Simulation summary

rhombohedral Y₃MnCo₈ [R-3m] was studied in r2SCAN, for the best-conducting or the mean polarisation (remark: above a zero of ε1 at 0.30 eV that is too damped to count), where its energy of the lowest-lying plasmon mode for the most conducting or the mean polarization equals 14.14 eV.